Calculated properties

formula  case  theory  remark  length of the activated jump [Å]  greatest start-to-end displacement of an atom of the glass matrix in the activated hop [Å]  ΔE‡ for that one hop from the shallower to the deeper site (coarser settings) [eV]  activation energy for that single hop out of the deeper well (coarser computational settings) [eV]
non-crystalline Si4O5N2  one NO molecule, bottleneck of one simulation cell, ring of 7 Si + 2 N + 5 O, centred 1.81 Å from the closest atom of the pristine glass, closest contact N···O 2.17 Å  r²SCAN+rVV10  a learned potential made the glass; the search can miss sites where the gas takes an electron or reacts  6.2  0.2  1.81  2.13
non-crystalline Al2O3  one He atom, at one supercell's bottleneck, ringed by 6 Al and 6 O atoms and centred 1.7 Å from the nearest atom of the empty host, with a closest He–O contact of 2.06 Å  r²SCAN+rVV10  a learned potential made the glass  4.9  0.1  0.75  1.03
hydrogenated amorphous carbon with 36 atomic percent hydrogen (simulated as C96H54)  one triplet O2 molecule, at the bottleneck of one cell, 21-membered C ring, centered 1.44 Å from the nearest atom of the unperturbed glass, shortest contact O–H 1.94 Å  r²SCAN+rVV10  the glass is a bond-switching model; the search can miss sites where the gas takes an electron or reacts  5.3  0.4  0.94  1.31
organosilicate glass (SiCOH) with 25% of its bridges as Si-CH2-Si (Si32C16O48H32 model)  one CO molecule, bottleneck of a single cell, ring of 8 Si + 2 C + 6 O, center 1.32 Å from nearest unperturbed host atom, min. contact O–H 2.35 Å  r²SCAN+rVV10  the glass is a bond-switching model; the top is approximate, as no saddle converged  8.0  0.2  0.66  0.79
a-SiO2 (normal density, bond-switching model)  one Ar atom, at one supercell's bottleneck, ringed by 7 Si and 7 O atoms and centred 2.33 Å from the nearest atom of the empty host, with a closest Ar–O contact of 2.58 Å  r²SCAN+rVV10  the glass is a bond-switching model  4.9  0.2  0.77  1.08
organosilicate glass (SiCOH) with CH3/Si = 1/3 (Si30C10O55H30 model)  one CH4 molecule, at the bottleneck in one periodic cell, closest contact 2.12 Å between H of the gas and H of the glass, opening centred 1.53 Å from the nearest atom of the undisturbed structure  r²SCAN+rVV10  the glass is a bond-switching model; a lower path may be missing  7.4  2.3  0.30  0.97
non-crystalline ZrO2  one H2 molecule, at one supercell's bottleneck, ringed by 4 Zr and 4 O atoms and centred 1.55 Å from the nearest atom of the empty host, with a closest H–O contact of 1.33 Å  r²SCAN+rVV10  a learned potential made the glass; for the intact gas, which may also react with the glass  3.4  0.3  0.38  1.47
hydrogenated amorphous silicon carbide (SiC:H) with 42% H (modelled as Si40C44H60)  one CO molecule, at one cell's bottleneck, centred 1.23 Å from the nearest atom of the undisturbed glass, closest contact C to H 1.87 Å  r²SCAN+rVV10  the glass is a bond-switching model; for the intact gas, which may also react with the glass  4.2  1.1  0.02  0.95
fluorosilicate glass (SiOF) with 7% F (modelled as Si36F8O68)  one HF molecule, at one cell's bottleneck, centred 2.65 Å from the nearest atom of the undisturbed glass, closest contact H to O 2.19 Å  r²SCAN+rVV10  the glass is a bond-switching model; the gas only turns or shifts at the saddle  0.5  0.3  0.08  0.10
SiOₓ glass (x = 1.75, simulated as Si40O70)  one H2O molecule, at one supercell's bottleneck, ringed by 8 Si and 7 O atoms and centred 2.43 Å from the nearest atom of the empty host, with a closest H–O contact of 1.85 Å  r²SCAN+rVV10  the glass is a bond-switching model  3.5  0.1  0.34  0.36
porous organosilicate glass (SiCOH) with a CH3:Si ratio of 2:3 (Si27C18O45H54 model)  one Xe atom, in the limiting constriction of one cell, whose centre lies 2.45 Å from the nearest atom of the undistorted network, shortest contact 2.88 Å for Xe···H  r²SCAN+rVV10  the glass is a bond-switching model; the top is approximate, as no saddle converged  3.8  0.2  0.12  0.12
hydrogenated silicon nitride glass (SiN:H, H atomic fraction 20%) represented by Si44N62H26  one Ne atom, one cell's bottleneck, 9 Si/9 N ring, center 1.67 Å from nearest undisplaced glass atom, min. contact Ne–H 2.04 Å  r²SCAN+rVV10  the glass is a bond-switching model  4.5  0.2  0.36  0.63
amorphous SiOCN network in which 11% of the atoms are hydrogen (simulation cell Si40O40N18C10H14)  one N2 molecule, at one cell's bottleneck, in a ring of 8 Si, 1 C, 2 N and 5 O atoms, centred 2.14 Å from the nearest atom of the undisturbed glass, closest contact N to H 2.38 Å  r²SCAN+rVV10  the glass is a bond-switching model; for the intact gas, which may also react with the glass  5.3  0.0  0.52  0.53
amorphous SiO2 with one OH group to six Si (modelled as Si36O75H6)  one Kr atom, at one cell's bottleneck, in a ring of 12 Si and 12 O atoms, centred 2.28 Å from the nearest atom of the undisturbed glass, closest contact Kr to O 2.83 Å  r²SCAN+rVV10  the glass is a bond-switching model  3.9  0.9  0.05  0.98
amorphous Si46N32C26H28 (SiCN:H, [H] = 21 at.%)  one H2 molecule, at the bottleneck of a single glass model, ring made of 6 Si, 3 C and 3 N, centered 1.46 Å from the nearest atom of the undeformed glass, closest gas–glass pair H–H at 1.81 Å  r²SCAN+rVV10  the glass is a bond-switching model; for the intact gas, which may also react with the glass  2.7  0.4  0.66  0.67
amorphous HfSiO4  one Kr atom, at one cell's bottleneck, in a ring of 2 Hf, 5 Si and 7 O atoms, centred 2.26 Å from the nearest atom of the undisturbed glass, closest contact Kr to O 2.74 Å  r²SCAN+rVV10  a learned potential made the glass  4.0  0.4  0.83  0.85